Computed values

With r²SCAN+rVV10//rev-vdW-DF2, we obtain for the reaction Mo(CH2CHCH2)Cp(CO)2* + H* → MoCp(CO)2* + CH3CHCH2* on Mo(110) (remark: this method puts whole depositions too far uphill) a reaction energy (each species adsorbed separately) of -0.67 eV.
With scalar-relativistic r²SCAN, we obtain for the O + Y system (two neutral atoms in free space) (lowest electronic state found, relative to the separate atoms) (remark: not checked against measurements) an interaction energy (0.15 Å apart) of 10305.3 eV, an interaction energy (0.2 Å apart) of 6037.4 eV, an interaction energy (0.25 Å apart) of 3855.7 eV, an interaction energy (0.3 Å apart) of 2539.9 eV, an interaction energy (0.35 Å apart) of 1729.6 eV and an interaction energy (0.4 Å apart) of 1217.0 eV.
With r²SCAN+rVV10, we obtain for carbon-doped ZrO₂, antipolar orthorhombic phase (Pbca), dopant concentration 6.25% of cation sites (stress-free, one quasi-random Zr30C2O64 cell) (remark: not checked against measurements) an energy relative to the polar Pca21 phase of -3.9 meV per formula unit.
Calculations on a Si atom (in H4NSi2; bonded to 3 H and N) of reacted trisilylamine (split into SiH2 (on N and Ta), 3 × H (on Ta) and H4NSi2 (on N and Ta)) on distorted, bare (100) slab of cubic TaN (coverage 0.65 per nm²) with RPBE ΔSCF on r²SCAN+rVV10 geometries (remark: its lab check passed, but had no case like this; the thin slab distorts; the surface is metastable, as it has a lower form; the slab is probably too thin, so it may be 0.4 eV off; other products may be lower) yield a core-level Si 2p3/2 binding energy (from the Fermi level, calibrated to one measured line) of 101.35 eV.
Calculations on an isolated pair of neutral Ar and Hf atoms (lowest electronic state found, spin-unrestricted) with scalar-relativistic Hartree-Fock (remark: unlike r2SCAN's) yield a net number of unpaired spins (0.45 Å apart) of 2, a net number of unpaired spins (0.5 Å apart) of 2, a net number of unpaired spins (0.6 Å apart) of 2, a net number of unpaired spins (0.7 Å apart) of 2, a net number of unpaired spins (0.8 Å apart) of 2 and a net number of unpaired spins (0.9 Å apart) of 2.
Calculations on the prismatic ⟨a⟩ edge dislocation in Hf (P6₃/mmc) (Burgers vector 1/3⟨11-20⟩, line along [0001], glide plane (1-100), dipole array with cores 24 Å apart) with DFT (PBEsol) (remark: not checked against measurements) yield a lowest change in an atom's Voronoi volume from the bulk (at the core) of -4.8 %, a highest change in an atom's Voronoi volume from the bulk (at the core) of 11.9 % and a width holding 25% to 75% of the edge component's slip of 10.7 Å.
With DFT (PBEsol), we obtain for the band of the Al-N stretch of NH2 bonded to Al (mixed with the motion of the slab's own bonds; 2 modes per cell) at the reacting site before the step N-H* + Hf(NEtMe)4 → N-Hf(NEtMe)3* + HNEtMe on AlN(101̄0) passivated with one NH₂ group on every outermost Al and one H atom on every outermost N (0.9 nm² cell) (remark: not checked against measurements) an infrared intensity (per cell, field normal to the surface) of 1.2 km/mol.
With rev-vdW-DF2 on r²SCAN+rVV10 geometries, we obtain for one triplet O2 molecule in amorphous-phase Si₄O₅N₂ (remark: not checked against measurements; a learned potential made the glass; the search can miss sites where the gas takes an electron or reacts) a barrier to permeation (highest point of the easiest path through the glass, relative to the free gas, median over 5 cells) of 1.31 eV and a barrier to diffusion (highest point of the easiest path through the glass, relative to the lowest site, median over 5 cells) of 1.56 eV.
With harmonic transition-state theory on rev-vdW-DF2, we obtain for the reaction Sc(Me-amd)Cp2* + H* → Sc(Me-amd)(Cp)* + CpH* on Al/Sc-terminated Al3Sc(111) (Me-amd: N,N'-dimethylacetamidinate) (remark: this method missed its lab check on barriers; the path may rise further; only an estimate, as no saddle converged) a log10 of the forward rate constant in s⁻¹ (200 °C, per site at unit coverages) of -1.2, a log10 of the forward rate constant in s⁻¹ (300 °C, per site at unit coverages) of 1.4, a log10 of the forward rate constant in s⁻¹ (400 °C, per site at unit coverages) of 3.2 and a log10 of the backward rate constant in s⁻¹ (300 °C, per site at unit coverages) of 0.4.
Calculations on the etch step (*O)3GeF + HF(g) + H2O(g) → (*O)2GeF2 + *OH + H2O(g) (HF breaking the Ge-O back bond, with H2O as the proton's relay; Ge in place of the reacting Si atom) on (101)-oriented α-cristobalite SiO₂ with 4.9 single surface silanol groups per square nanometer (1.63 nm² cell) with RPBE//r²SCAN+rVV10 (remark: r2SCAN+rVV10 missed its lab check on barriers; a barrierless path may exist; a higher saddle may lie on the way; a lower path may exist; the saddle covers only a later part of the step) yield an activation barrier (from the adsorbed state) of 1.25 eV and a transition-state energy (relative to the separated reactants) of 0.47 eV.
With r2SCAN meta-GGA, we obtain for a bismuth substitutional paired with a carbon substitutional in Si (charge 0, C3v symmetry, local vibrational mode: the only one, 2-fold degenerate) a share of the mode's kinetic energy (on the defect's C) of 0.80, a share of the mode's kinetic energy (on a Si 1.93 Å from the defect's C, the higher in share of 2 such) of 0.06, a share of the mode's kinetic energy (on a Si 1.93 Å from the defect's C, the lower in share of 2 such) of 0.06 and a share of the mode's kinetic energy (on a Si 1.94 Å from the defect's C) of 0.06.
Calculations on the gas-phase reaction Te(SiMe3)2 + NH3 → Te(SiMe3)(NH2) + SiHMe3 with PBE0-D3(BJ) (remark: not checked against measurements) yield a reaction enthalpy at 298 K of 141.9 kJ/mol and a reaction entropy at 298 K and 1 bar of 29 J/(mol K).
Calculations on the gas-phase reaction Fe(CO)4(PEt3) → Fe(CO)4 + PEt3 with a collision-limit estimate on CCSD(T)//PBE0-D3(BJ) (remark: not checked against measurements; a ground state's spin is unsure; a large T1 diagnostic) yield a log10 of an upper bound on the high-pressure rate constant in s⁻¹ (200 °C) of -6.4, a log10 of an upper bound on the high-pressure rate constant in s⁻¹ (300 °C) of -1.6 and a log10 of an upper bound on the high-pressure rate constant in s⁻¹ (400 °C) of 1.8.
With ωB97M-V/C-PCM//B3LYP-D4, we obtain for the wet-etch step in which aqueous OH⁻ breaks the SiH₂-Si bond on a Si(100)-like edge of the H-capped Si10 cage (3 further explicit waters, etchant at 1 mol/L, an alternative to the lowest path found, direct path with no adduct) (remark: this method missed its lab check) a Gibbs energy barrier at 25 °C (largest rise from the reactants or any minimum reached first) of 62.6 kJ/mol.
Calculations on the reaction Ti(N(CH3)2)2* → Ti(CH3NCH2)(N(CH3)2)* + H* on N/Ti-terminated TiN(100) with r²SCAN+rVV10//rev-vdW-DF2 (remark: the same calculation in rev-vdW-DF2 missed its lab check; the barrier may be too low, as DFT didn't follow the whole path) yield an activation barrier from the adsorbed reactant of 0.44 eV.
With HSE06 (partly with r²SCAN force constants) + T-matrix and Boltzmann transport, we obtain for Ba on C's site in C (Fd-3m) (neutral) (remark: the same calculation in r2SCAN missed its lab check; rough, as it's largely extrapolated to long waves; from a small supercell, whose images affect the defect strongly) a lattice thermal conductivity at 300 K (1e21 defects/cm³) of 98.6 W/(m K).
With r²SCAN+rVV10, we obtain for Hf₀.₅Zr₀.₅O₂ with the monoclinic P21/c structure, Lu acceptors on 6.25% of the cation sublattice, O-site vacancies (1.56%) providing charge compensation (stress-free, one quasi-random Hf15Zr15Lu2O63 cell) (remark: not checked against measurements) a shortest edge of the pseudocubic cell of 5.132 Å, a middle edge of the pseudocubic cell of 5.203 Å and a longest edge of the pseudocubic cell of 5.295 Å.
With r²SCAN+rVV10//rev-vdW-DF2, we obtain for the reaction Al(CH2CHCH2)* → Al* + CH2CHCH2* on Al/Ni-terminated NiAl(110) (remark: the same calculation in rev-vdW-DF2 missed its lab check; the saddle has no imaginary mode on a rigid slab) an activation barrier from the adsorbed reactant of 1.25 eV.
With r²SCAN ΔSCF, we obtain for an O atom (of a hydroxyl; neighbours In at 2.22 Å (which has 6 O), In at 2.24 Å (3 O), Zn at 2.24 Å (5 O); H at 0.967 Å; 0.97 Å from the defect) at interstitial H (charge -1; as a hydroxyl; nearest metals Zn at 2.5 Å, In at 2.5 Å, In at 2.7 Å, Zn at 2.7 Å and Zn at 2.8 Å) in amorphous InGaZnO4 (cooled at 270 K/ps) (remark: a learned potential made the glass; the structure isn't a minimum in HSE06; it may ionize in a larger cell; metals trap two of the electrons, and in HSE06 such forms are almost never as stable as charge +1; includes a lasting rearrangement of the glass; without the cell's charged background, about 0.2 eV higher per unit of positive charge) a core-level O 1s binding-energy shift (relative to its element's mean in the defect-free film) of 1.06 eV.
Calculations on the second intermediate in the aqueous oxidation of the Si-Si bond of SiH2(OH)-SiH(SiH3)2 (a cluster model of silicon) by peracetic acid (3 further explicit waters, etchant at 1 mol/L, multistep oxidation; at this point: adduct) with ωB97M-V/SMD//B3LYP-D4 yield a Si-Si Wiberg bond order (bond to the leaving group) of 0.94, an intrinsic atomic orbital charge on the central Si of 0.86 e and an intrinsic atomic orbital charge on the leaving Si of -0.05 e.
Calculations on an ordered monolayer of the thiol C10H5F17S (R-SH → RS* + ½ H2, R = 1H,1H,2H,2H-perfluorodecyl) on bare Cu(100) surface (2.63 molecules per nm², 1 per cell) with optB88-vdW on rev-vdW-DF2 geometries (remark: this kind of calculation missed its lab check; without the metal adatoms that real thiolates bind; such changes were mostly too negative; noisy by about 0.05 eV) yield a change in work function on coating of -0.90 eV.
With r2SCAN meta-GGA, we obtain for the Σ29 (423)[11-2] symmetric tilt grain boundary in bcc Ta a radius of the largest interstitial hole, to the nearest nucleus of 2.14 Å.
Calculations on tricarbonyl(trimethylenemethane)ruthenium adsorbed on bare Ru(0001) (1.01 nm² cell) with transition-state theory on optB88-vdW//r²SCAN+rVV10 (remark: not checked against measurements; the adsorbed molecule has a nearly broken bond) yield a Arrhenius activation energy of molecular desorption (250 °C) of 3.32 eV, a log10 of the rate constant of molecular desorption in s⁻¹ (150 °C) of -20.7, a log10 of the rate constant of molecular desorption in s⁻¹ (250 °C) of -13.1, a log10 of the rate constant of molecular desorption in s⁻¹ (350 °C) of -8.0 and a log10 of the rate constant of molecular desorption in s⁻¹ (450 °C) of -4.3.
With r²SCAN + T-matrix and Boltzmann transport, we obtain for P on Ga's site in α-Ga2O3 (R-3c) (charge +2, no free-carrier scattering, 1e20 defects/cm³, 300 K, relaxation-time approximation) (remark: this method missed its lab check on dopants that give free carriers; the defect's scattering is probably a little low) a phonon frequency (below which 50% of the heat is carried) of 2.5 THz and a phonon mean free path (below which 50% of the heat is carried) of 70 nm.